Simulation summary

Within ωB97X-D3(BJ), gaseous Pt(CO)2(NCMe)⁺ (doublet, rearranged, cation of: (acetonitrile)dicarbonylplatinum) is found to have a Hirshfeld charge on the Pt atom of 0.39 e and a Hirshfeld spin population on the Pt atom of 0.73.